Calculated properties

Os(0001) on Y2SiO5(−111) (X2 oxyorthosilicate structure) was studied in r²SCAN+rVV10 (remark: this method failed a lab check: a work of adhesion's change between two substrates), where its W_sep equals 1.29 J m⁻², its min(W_sep, 2γ_metal) equals 1.29 J m⁻² and its angle of contact equals 130 °.
Within r²SCAN+rVV10, CuPd(110) bonded to Nb-terminated Nb2AlC(0001) is found to have an equilibrium interfacial distance d0 of 2.24 Å.
amorphous Al0.6Hf0.4O1.7 on GaN was studied in r2SCAN meta-GGA (remark: a learned potential made the glass), where its density ρ of the insulating film equals 5.740 g/cm^3 and its gate dielectric optical permittivity ε_opt equals 3.253.
Within r²SCAN+rVV10 with HSE06 band edges, AgMg(110) bonded to polar orthorhombic hafnia-structured ZrO2(210) is found to have an Ec − EF at the interface of 1.10 eV.
Within r²SCAN+rVV10, hexagonal NbAu2(10-10) on xenotime TbPO4(100) is found to have a shortest interatomic distance across the interface of 2.14 Å and an interface dipole of 0.54 eV.
Within HSE06 with spin–orbit coupling, the Cd0.25Zn0.75Te/CdSe0.6875S0.3125 interface, (001) orientation, at the in-plane lattice constant of GaSb is found to have a barrier height for electrons going from Cd0.25Zn0.75Te to CdSe0.6875S0.3125 of -1.124 eV, a barrier height for holes going from Cd0.25Zn0.75Te to CdSe0.6875S0.3125 of 0.906 eV, a calculated Eg(Zn0.75Cd0.25Te) of 1.725 eV and a calculated Eg(CdS0.3125Se0.6875) of 1.507 eV.
Pd5In3 deposited on CdZnTe2(001) was studied in r²SCAN with HSE06 band edges (remark: this method failed its lab check), where its Ec − EF at the interface equals 0.69 eV and its EF − Ev at the interface equals 0.79 eV.
orthorhombic V3B4(001)/trigonal MgBe2N2(0001) was studied in r²SCAN+rVV10 with HSE06 band edges (remark: this method failed a lab check: a barrier's change between two metals on one substrate), where its Ec − EF at the interface equals 3.13 eV and its EF − Ev at the interface equals 2.29 eV.
Within r²SCAN+rVV10 with HSE06 band edges, CsCl-type PrCd(110)/trigonal BaMg2P2(0001) (remark: this method failed a lab check: a barrier's change between two metals on one substrate; 4f levels left out) is found to have an Ec − EF at the interface of 0.36 eV and an EF − Ev at the interface of 1.40 eV.
Rh2Si deposited on c-BN(110) was studied in r²SCAN with HSE06 band edges (remark: this method failed its lab check), where its Ec − EF at the interface equals 2.98 eV and its EF − Ev at the interface equals 2.81 eV.
Within r2SCAN meta-GGA, largely disordered Pd3Be on amorphous ZrO2, interfacial oxygen 4.5 nm⁻² (remark: a learned potential made the glass; this method failed its lab check) is found to have a metal gate effective work function of 5.457 eV.
TaSi2 deposited on β-Ga2O3(001) was studied in r2SCAN meta-GGA, where its interface energy equals 1.48 J m⁻².